Li2NiSi (space group P4/nmm)
functional: r2SCAN meta-GGA
unscreened plasma frequency ωp from the r²SCAN functional: 5.54 eV
r2SCAN square-wire resistivity ρ (w = 8 nm, T = 300 K): 22.5 μΩ cm
r2SCAN electron-phonon resistivity at 77 K in the Ziman approximation: 2.17 μΩ cm
r2SCAN phonon-limited TCR at 300 K: 0.39 % per K
Drude relaxation time at 300 K (r2SCAN): 9.8 fs
maximum-to-minimum directional resistivity ratio from the r²SCAN functional: 1.68

Al2YGe2 (space group P-3m1, no. 164)
functional: r2SCAN meta-GGA
unscreened plasma frequency ωp from the r²SCAN functional: 4.79 eV
r2SCAN square-wire resistivity ρ (w = 8 nm, T = 300 K): 23.0 μΩ cm
electron-phonon resistivity at 77 K in the Ziman approximation: 2.94 μΩ cm
r2SCAN phonon-limited TCR at 300 K: 0.37 % per K
Drude relaxation time at 300 K (r2SCAN): 11.6 fs
maximum-to-minimum directional resistivity ratio from the r²SCAN functional: 9.37